First-principles data

DFT-r2SCAN gives Li4VTe3O12 in P2, monoclinic an average partial charge on lithium by Bader partitioning of 0.91 e, an average partial charge on vanadium by Bader partitioning of 2.21 e, an average partial charge on tellurium by Bader partitioning of 3.08 e and an average partial charge on oxygen by Bader partitioning of -1.26 e.
r2SCAN+U gives Mg2MnSnO6 in R3, rhombohedral a second-order elastic constant C11 of 337 GPa, a second-order elastic constant C12 of 125 GPa, a second-order elastic constant C13 of 118 GPa, a second-order elastic constant C33 of 308 GPa, a second-order elastic constant C44 of 116 GPa and a second-order elastic constant C14 of 0.0 GPa.
DFT-r2SCAN predicts that Au3Ga2Al in Pmmn, orthorhombic has a N(EF) including spin-orbit coupling of 0.28 per eV per atom.
r2SCAN+rVV10 gives FeTa2S5 in Cmcm, orthorhombic a largest magnetic moment from the spin density integrated over an atomic sphere of 1.98 μ_B.
DFT-r2SCAN gives La3CoSn in P-1, triclinic a calculated band-gap energy (incl. SOC) of 0.00 eV.
DFT-r2SCAN predicts that LaSn2 in Cmcm has a minimum Sn–Sn interatomic distance of 2.92 Å and a La–Sn nearest-neighbor distance of 3.31 Å.
DFT-r2SCAN gives NaGdTiO4 in Pbcm, orthorhombic a calculated Eg of 3.00 eV.
DFT-r2SCAN gives Sr4Pt9Al24 in P-1 a Sr 4d PDOS at EF (states/eV/Sr atom) of 0.53, a Pt 5d PDOS at EF (states/eV/Pt atom) of 0.13 and an Al 3p PDOS at EF (states/eV/Al atom) of 0.26.